[hybrid DFT (HSE06)] monoclinic YPuCl6 (space group #5): calculated minimum direct band gap = 3.62 eV
[hybrid DFT (HSE06)] Ra2BiIrO6 (space group Fm-3m): calculated minimum direct band gap = 1.25 eV
[hybrid DFT (HSE06)] tetragonal NaBa4P3O (space group #140): calculated minimum direct band gap = 1.79 eV, calculated SOC-corrected band gap = 1.47 eV
[hybrid DFT (HSE06)] Rb3Y2(BO3)3 (space group Pna21): calculated minimum direct band gap = 6.01 eV, calculated SOC-corrected band gap = 5.96 eV